compound  system  method  remark  d(C–H) [Å]  C–C(adsorbate) bond length [Å]
OSiMe3- and OH-terminated amorphous SiO2 (2.1 and 2.1 per nm², respectively)  surface C atom (bonded to 3 H, and to C of the adsorbate; 1.6 Å below the adsorbate-free surface's top heavy atom) beside reacted 3-hexyne (turned into C7H13 (with CH3 from the slab, on Si)), coverage 0.69 × 10¹⁴ cm⁻²  r2SCAN+rVV10  one small patch, and a learned potential made the glass; the surface is metastable, as it has a lower form; other products may be lower  1.09  1.50